DFT results

[PBE] Ge3Pb2C3 [P3m1]: average DOS within approximately ±0.2 eV of the Fermi level = 0.336 states/eV per atom